Computed values

Sn<sub>2</sub>Sb<sub>2</sub>O<sub>4</sub>ICl (Amm2, no. 38)
functional: HSE06
theoretical E<sub>gap</sub>: 2.5 eV